Crystal & Symmetry & System & Method & Largest principal static electronic refractive index n(0) & Effective single-oscillator energy [eV] \\
\hline
pyrochlore Y$_{2}$Ti$_{2}$O$_{7}$ & - & gap: G0W0 & r2SCAN with the gap of G0W0@r2SCAN, with independent particles & 2.14 & 8.5 \\
SrGe(BO3)2 & R-3 & - & r2SCAN with the gap of HSE06, with independent particles & 1.73 & 12.7 \\
monoclinic CsAs$_{3}$O$_{8}$ & #15 & - & r2SCAN with the gap of HSE06, with independent particles & 1.74 & 11.5 \\
cubic LiSr$_{4}$B$_{3}$N$_{6}$ & #229 & - & r2SCAN+rVV10 with the gap of HSE06, with independent particles & 1.98 & 8.3 \\
quartz-type GeO$_{2}$ & - & - & r2SCAN with the gap of HSE06, with independent particles & 1.69 & 11.5 \\
monoclinic CaGeTe$_{2}$ & #6 & - & r2SCAN with the gap of HSE06, with independent particles & 3.75 & 2.5 \\
Ba3BiN & P63/mmc & - & r2SCAN+rVV10 with the gap of HSE06, with independent particles & 3.07 & 3.2 \\
CaMgSi$_{2}$O$_{6}$ diopside & - & - & r2SCAN with the gap of HSE06, with independent particles & 1.68 & 13.5 \\
double perovskite Sr$_{2}$ScTaO$_{6}$ & #14 & - & r2SCAN with the gap of HSE06, with independent particles & 2.01 & 9.5 \\
As$_{2}$CdGeK & P$\bar{1}$, no. 2 & - & r2SCAN+rVV10 with the gap of HSE06, with independent particles & 3.21 & 3.6 \\
GaAsS3 & Cmc21 & - & r2SCAN with the gap of HSE06, with independent particles & 3.49 & 3.9 \\
LiNb2O5 & Cmcm & - & r2SCAN with the gap of HSE06, with independent particles & 4.26 & 1.2 \\
Li4TaNb3O12 & R3 & - & r2SCAN with the gap of HSE06, with independent particles & 2.17 & 8.1 \\
KNaLaNbO5 & P4/nmm & - & r2SCAN with the gap of HSE06, with independent particles & 1.88 & 9.5 \\
Ag2Ga2TeSe3 & C2 & - & r2SCAN with the gap of HSE06, with independent particles & 2.78 & 4.1 \\
rhombohedral K$_{4}$Ta$_{3}$NbO$_{12}$ & #166 & - & r2SCAN with the gap of HSE06, with independent particles & 2.15 & 7.3 \\
inverse spinel Zn$_{2}$SnO$_{4}$ & #91 & - & r2SCAN with the gap of HSE06, with independent particles & 1.93 & 9.3 \\
double perovskite Ba2MgWO6 & Fm-3m & - & r2SCAN with the gap of HSE06, with independent particles & 2.08 & 8.6 \\
rhombohedral MgHgO$_{2}$ & #166 & - & r2SCAN with the gap of HSE06, with independent particles & 2.45 & 6.5 \\
rhombohedral Mg$_{3}$MoO$_{6}$ & #148 & - & r2SCAN with the gap of HSE06, with independent particles & 2.13 & 6.6 \\
RuAsTe & P21/c & - & r2SCAN with the gap of HSE06, with independent particles & 4.15 & 3.4 \\
cubic perovskite AgTaO$_{3}$ & - & - & r2SCAN with the gap of HSE06, with independent particles & 2.26 & 7.5 \\
weberite-type La$_{3}$TaO$_{7}$ & - & gap: own & r2SCAN, with independent particles & 2.15 & 8.0 \\
K2HgSnTe4 & I-42m & - & r2SCAN with the gap of HSE06, with independent particles & 3.04 & 3.6 \\
trigonal Sn$_{3}$GeO$_{8}$ & #154 & - & r2SCAN with the gap of HSE06, with independent particles & 1.74 & 8.8 \\
rhombohedral Sr$_{3}$Y$_{4}$O$_{9}$ & #155 & - & r2SCAN with the gap of HSE06, with independent particles & 1.87 & 9.7 \\
rhombohedral MgCdO$_{2}$ & #166 & - & r2SCAN with the gap of HSE06, with independent particles & 2.03 & 7.8 \\
K4BeAs2 & R-3m & - & r2SCAN with the gap of HSE06, with independent particles & 2.39 & 3.8 \\
rhombohedral Sr$_{5}$ZrTi$_{4}$O$_{15}$ & #166 & - & r2SCAN with the gap of HSE06, with independent particles & 2.17 & 7.6 \\
tetragonal Ba$_{3}$Zr$_{2}$S$_{7}$ & #139 & - & r2SCAN+rVV10 with the gap of HSE06, with independent particles & 2.64 & 4.3 \\
rhombohedral Ba$_{3}$Sc$_{4}$O$_{9}$ & #148 & - & r2SCAN with the gap of HSE06, with independent particles & 2.04 & 9.2 \\
Cd2GeTe4 & I-4 & - & r2SCAN+rVV10 with the gap of HSE06, with independent particles & 3.10 & 3.5 \\